Computed values

polar orthorhombic (Pca21) ZrO2 with Ce on 6.25% of the cation sites, (001) thin film, in-plane biaxial strain -1%, one Zr30Ce2O64 quasirandom supercell, homogeneous ferroelectric switching with the path passing through the tetragonal polymorph by r2SCAN+rVV10 → mean anion displacement relative to the cations 0.572 angstrom, path-averaged Z* per anion -2.00 e
wurtzite GaN with 12.5% Mg and 12.5% Si on the cation sublattice, fully relaxed, one Ga36Mg6Si6N48 SQS, uniform switching through the layered hexagonal (P6_3/mmc) structure by r2SCAN+rVV10 → mean anion displacement relative to the cations 1.258 angstrom, path-averaged Z* per anion -2.99 e
In-doped wurtzite AlN with In on 8.33% of cation sites, biaxially strained (+1%) (0001) film, single Al44In4N48 SQS, coherent polarization reversal through the layered hexagonal phase by r2SCAN+rVV10 → mean anion displacement relative to the cations 1.161 angstrom, path-averaged Z* per anion -3.00 e
polar orthorhombic (Pca21) ZrO2 with Ge on 3.12% of the cation sites, zero stress, one Zr31GeO64 SQS supercell, coherent switching path through the t-phase by r2SCAN+rVV10 → mean anion displacement relative to the cations 0.528 angstrom, path-averaged Z* per anion -1.96 e
Pca2₁ ZrO2 with 3.12% Ba on cation sites, compensated by vacancies on 1.56% of O sites, (001) thin film, in-plane biaxial strain 0%, one Zr31BaO63 quasirandom supercell, homogeneous ferroelectric switching along the Pbcm path in which O²⁻ penetrates the cation planes by r2SCAN+rVV10 → mean anion displacement relative to the cations 0.677 angstrom, path-averaged Z* per anion -2.03 e
Hf0.5Zr0.5O2 (polar orthorhombic, No. 29) doped with La and Nb on 12.5% and 12.5% of the cation sites respectively, at zero stress, one Hf12Zr12La4Nb4O64 SQS realization, spatially uniform switching, roles of polar and spacer layers exchanged by r2SCAN+rVV10 → mean anion displacement relative to the cations 0.539 angstrom, path-averaged Z* per anion -1.97 e
polar orthorhombic (Pca21) HfO2 with Sn on 3.12% of the cation sites, 0 GPa, one Hf31SnO64 quasirandom supercell, spatially uniform +P to −P switching, cross-plane oxygen motion through Pbcm by r2SCAN+rVV10 → mean anion displacement relative to the cations 0.693 angstrom, path-averaged Z* per anion -2.05 e
Pca2₁ Hf0.5Zr0.5O2 with 6.25% La on cation sites, compensated by vacancies on 1.56% of O sites, (111) thin film, in-plane biaxial strain +3%, one Hf15Zr15La2O63 quasirandom supercell, homogeneous ferroelectric switching along the Pbcm path in which O²⁻ penetrates the cation planes by r2SCAN+rVV10 → mean anion displacement relative to the cations 0.802 angstrom, path-averaged Z* per anion -2.03 e